First-principles data

copper in Fm-3m, No. 225, complex of two manganese atoms replacing two copper atoms, separated by 2.58 Å in a supercell with 108 lattice sites, nominal site-to-site distance 2.53 Å, 4 host atoms adjacent to both, local moments oppositely aligned by PBEsol on rescaled r2SCAN geometries (remark: the same calculation in r2SCAN missed its lab check on indium's pairs in Cu and Ag) => binding energy (positive for attraction) 0.093 eV
Mo in Im-3m, Ru-Ru pair (Ru on Mo's site), 108-site supercell, 4.44 Å apart, on lattice sites 4.46 Å apart, sharing 2 host neighbours by RPBE on rescaled r2SCAN geometries (remark: the same calculation in r2SCAN missed its lab check on indium's pairs in Cu and Ag) => binding energy (positive for attraction) -0.030 eV
Pt single atom on free-standing 1L 1H-MoS<sub>2</sub> with an opposite-face S divacancy at minimum separation, at 2% biaxial tensile strain by rev-vdW-DF2 on r2SCAN+rVV10 geometries (remark: the same calculation in r2SCAN+rVV10 missed its lab check) => E<sub>b</sub> at the lowest-energy site, relative to the free atom (positive = bound) 5.64 eV, most favorable site energy, adatom on the perfect sheet as reference -2.41 eV
iridium in Fm-3m, No. 225, Ru on one Ir site paired with O displaced from the center of a second, vacant Ir site, 108-site supercell, pair separation 2.96 Å, lattice-site separation 2.72 Å, 1 common host neighbor, O coordinated by 3 Ir by PBEsol on rescaled r2SCAN geometries (remark: the same calculation in r2SCAN missed its lab check on indium's pairs in Cu and Ag; may include binding to the vacancy beside O) => binding energy (positive for attraction) -0.104 eV
one strontium atom on an unsupported 1H-MoSe<sub>2</sub> monolayer with a pair of selenium vacancies stacked directly above one another in the two faces by HSE06+rVV10 on r2SCAN+rVV10 geometries (remark: the same calculation in r2SCAN+rVV10 missed its lab check) => E<sub>b</sub> at the lowest-energy site, relative to the free atom (positive = bound) 3.75 eV, penetration transition-state energy vs. free atom -0.88 eV, most favorable site energy, adatom on the perfect sheet as reference -2.45 eV, energy difference between the penetration transition state and an adatom on the pristine sheet, positive if the transition state is higher 0.43 eV
Ru in P63/mmc, W-N pair (W on Ru's site and interstitial N), 96-site supercell, 3.63 Å apart, sharing 2 host neighbours, N beside 6 Ru by DFT (r2SCAN) (remark: not checked against measurements; may not be converged with the k-mesh) => binding energy (positive for attraction) 0.029 eV
one Sn atom on a perfect, vacancy-free 1T-PtS<sub>2</sub> ML sheet (freestanding) by r2SCAN+rVV10 (remark: this method missed its lab check; may not be converged; at its deepest site the atom has taken the place of one Pt, which it pushed off) => E<sub>b</sub> at the lowest-energy site, relative to the free atom (positive = bound) 2.28 eV, energy at the most stable site relative to bulk Sn 1.11 eV
single Ca adatom on free-standing monolayer h-BN with a six-atom ring vacancy by HSE06+rVV10 on r2SCAN+rVV10 geometries (remark: the same calculation in r2SCAN+rVV10 missed its lab check) => E<sub>b</sub> at the lowest-energy site, relative to the free atom (positive = bound) 5.95 eV, most favorable site energy, adatom on the perfect sheet as reference -5.73 eV
NiAl in Pm-3m, Cu-O pair (Cu on Ni's site and O off-centre on a vacant Ni site), CsCl type structure, 108-site supercell by PBEsol on rescaled r2SCAN geometries (remark: not checked against measurements; may include binding to the vacancy beside O) => binding energy E<sub>b</sub> in the most energetically favorable arrangement identified (positive values indicate attraction) 0.024 eV
one H atom on free-standing monolayer 1H-WSe2 with one Se vacancy in the upper face by r2SCAN+rVV10 (remark: barely checked against measurements) => E<sub>b</sub> (most stable site, vs. free atom, positive when bound) 2.60 eV, formation energy at the deepest site with ½ H<sub>2</sub> as reference -0.28 eV
one Y atom on a perfect, vacancy-free 1T-SnS<sub>2</sub> ML sheet (freestanding) by HSE06+rVV10 on r2SCAN+rVV10 geometries (remark: the same calculation in r2SCAN+rVV10 missed its lab check; may not be converged; a lower state that displaces an atom of the sheet isn't counted) => E<sub>b</sub> at the lowest-energy site, relative to the free atom (positive = bound) 5.85 eV
one Se atom on free-standing graphene with a trivacancy by rev-vdW-DF2 on r2SCAN+rVV10 geometries (remark: barely checked against measurements) => E<sub>b</sub> (most stable site, vs. free atom, positive when bound) 5.19 eV